DFT results

* AsIn₂La₅ in No. 140: r2SCAN+SOC density of states within about 0.4 eV of the Fermi level 0.889 states/eV per atom
* Ca₂IrMg₃ in No. 194, Zr substitutional on Ca (Zr_Ca), substitution level 1/12: GGA-PBEsol density of states within about 0.4 eV of the Fermi level 0.612 states/eV per atom
* In₄MgS₈Sn in No. 160: r²SCAN density of states within about 0.4 eV of the Fermi level 0.160 states/eV per atom
* CoNi in P-6m2, Au substituting for Ni, 12.5% Au: optPBE-vdW density of states within about 0.4 eV of the Fermi level 1.176 states/eV per atom, spin polarisation near the Fermi level -71.01 %, net spin moment of the cell 17.6 μB, largest spin moment on one atom 1.661 μB
* K2NiF4-type O₄RuSr₂, Sb substitutional on Ru (Sb_Ru), substitution level 1/5: r2SCAN+rVV10 density of states within about 0.4 eV of the Fermi level 0.356 states/eV per atom
* Hf3ZrO in Pm-3m, N substituting for O, 1 in 8: r²SCAN density of states within about 0.4 eV of the Fermi level 0.690 states/eV per atom
* FeSi₂ in No. 123: TASK density of states within about 0.4 eV of the Fermi level 0.353 states/eV per atom
* Ba₄CuIrZn₂ in No. 187, neutral Ba vacancy (V_Ba) (next to 3 Ir and 3 Zn), periodic cell with 32 atoms: HSE density of states within about 0.4 eV of the Fermi level 0.549 states/eV per atom
* ScTaC2 in Pmmn: WC density of states within about 0.4 eV of the Fermi level 0.165 states/eV per atom
* Ta₅TiW₆ in No. 12, neutral interstitial O atom (Oᵢ), periodic cell with 24 atoms: GAM density of states within about 0.4 eV of the Fermi level 0.685 states/eV per atom
* Y3SnTe2 in C2/c, P substituting for Te (site 2 of 2), 1 in 12: optB88-vdW density of states within about 0.4 eV of the Fermi level 0.310 states/eV per atom
* AgCu₂O₄ in No. 15, N substitutional on O (N_O), substitution level 1/16: HISS density of states within about 0.4 eV of the Fermi level 0.173 states/eV per atom
* InSb in No. 63, Ga substitutional on In (Ga_In) (site 1 of 2), x_Ga = 8.33%: HISS (remark: doubtful: the k-mesh, or the interpolation on it, may be too coarse) density of states within about 0.4 eV of the Fermi level 0.302 states/eV per atom
* ordered Ba₀.₂₅Ca₀.₇₅Al₂ in No. 8: HSE density of states within about 0.4 eV of the Fermi level 0.432 states/eV per atom
* La4RhPtTe2 in P2/m, neutral Rh-on-Te antisite (site 1 of 2), 32-atom cell: r2SCAN+SOC density of states within about 0.4 eV of the Fermi level 0.593 states/eV per atom
* IrNb₆W in No. 38, Sn substitutional on Nb (Sn_Nb) (site 2 of 4), x_Sn = 8.33%: HSE density of states within about 0.4 eV of the Fermi level 0.509 states/eV per atom
* As₂CdGaPd₁₀ in No. 47, Ag substitutional on Pd (Ag_Pd) (next to 2 As), x_Ag = 10%: LDA (remark: doubtful: the average over energy may be far from the value at the Fermi level itself, and can even change the other way) density of states within about 0.4 eV of the Fermi level 0.234 states/eV per atom
* Ni₃Ti₅ in No. 229: mBEEF (remark: doubtful: the average over energy may be far from the value at the Fermi level itself, and can even change the other way) density of states within about 0.4 eV of the Fermi level 1.439 states/eV per atom
* Ag₃Au in No. 12, neutral Au vacancy (V_Au), periodic cell with 36 atoms: GGA-PBEsol density of states within about 0.4 eV of the Fermi level 0.267 states/eV per atom
* AlPd₉Ti₂ in No. 123, Zn substitutional on Al (Zn_Al), substitution level 1/4: r2SCAN+SOC density of states within about 0.4 eV of the Fermi level 0.465 states/eV per atom
* Pd₂ScZn₃ in No. 191, Cd substitutional on Zn (Cd_Zn), substitution level 1/18: HSE density of states within about 0.4 eV of the Fermi level 0.453 states/eV per atom
* C₆NbSi₃Ti₂ in No. 156, Sc substitutional on Ti (Sc_Ti) (site 1 of 2), substitution level 1/6: r2SCAN+rVV10 density of states within about 0.4 eV of the Fermi level 0.179 states/eV per atom
* Y2Pt3PdGa4 in C222, Al substituting for Ga (site 2 of 3), 1 in 12: LDA density of states within about 0.4 eV of the Fermi level 0.553 states/eV per atom
* Al₂FeZr₆ in No. 189: AM05 density of states within about 0.4 eV of the Fermi level 1.091 states/eV per atom
* Cr₃FeNb₂ in No. 166: vdW-DF-cx density of states within about 0.4 eV of the Fermi level 1.258 states/eV per atom, spin polarisation near the Fermi level 8.48 %, largest spin moment on one atom 1.323 μB
* Au₂CaMg₂ in No. 139, In substitutional on Mg (In_Mg), substitution level 1/10: r²SCAN density of states within about 0.4 eV of the Fermi level 0.422 states/eV per atom
* mitrofanovite Pt3Te4 in R-3m, In substituting for Pt (next to 6 Te), 1 in 12: r2SCAN+D3(BJ)-ATM density of states within about 0.4 eV of the Fermi level 0.365 states/eV per atom
* α-P₂W, neutral W self-interstitial (Wᵢ), periodic cell with 36 atoms: GGA-PBEsol density of states within about 0.4 eV of the Fermi level 0.368 states/eV per atom
* AlCTi₃ in No. 12, Au substitutional on Ti (Au_Ti), substitution level 1/21: SG4 density of states within about 0.4 eV of the Fermi level 0.703 states/eV per atom
* RuNiSi in P3m1, Zn substituting for Ni (next to 3 Ni, 6 Ru and 5 Si), 1 in 12: HSE density of states within about 0.4 eV of the Fermi level 0.382 states/eV per atom
* Ca₂GaIr₂Si in No. 99: r2SCAN+SOC density of states within about 0.4 eV of the Fermi level 0.386 states/eV per atom
* As₂CaPd in No. 11, Ga substitutional on As (Ga_As) (4-fold site), substitution level 1/16: BEEF-vdW density of states within about 0.4 eV of the Fermi level 0.357 states/eV per atom